When Sr3SSe2 (Immm) is calculated with TASK (remark: doubtful), the m_e* is 0.41 m₀.
We ran rVV10 on NbZrHfTe₆ (P3m1) and found that its density of electronic states g(E) within roughly 0.2 eV on either side of the Fermi level is 0.500 states/eV per atom, its Voigt–Reuss–Hill shear modulus is 20.92 GPa, its Young's modulus (Voigt–Reuss–Hill average) is 51.51 GPa, its c11 is 76.12 GPa, its c12 is 16.28 GPa and its c13 is 16.67 GPa.
When In₆AsSb₅ (Pmm2) is calculated with r²SCAN, the formation energy is -0.26 eV atom⁻¹.
When CoRh₄ (I4/m) is calculated with r²SCAN, the minimum optical phonon frequency ω_min at the Γ point (imaginary modes negative) is 144.8 cm^-1.
When Mo₂S₂SeTe (P3m1) is calculated with rVV10, the minimum optical phonon frequency ω_min at the Γ point (imaginary modes negative) is 23.49 cm^-1.
We ran LDA on GaCo (P2₁3) and found that its magnetization M is 0.00 μ_B/atom.
We ran HSE06 on Ta2RuAl3 (R-3m) and found that its computed bandgap energy is 0.00 eV.
When Al6P5As (P-4m2) (-1.6% uniaxial strain along [001]) is calculated with r²SCAN, the unit-cell parameter a is 3.916 angstrom, the lattice parameter c is 16.24 angstrom, the crystal density is 2.612 g/cm3, the average nearest-neighbor distance is 2.375 angstrom, the shortest As–neighbor distance in the first coordination shell is 2.426 angstrom and the d_max from As to its first coordination shell is 2.426 angstrom.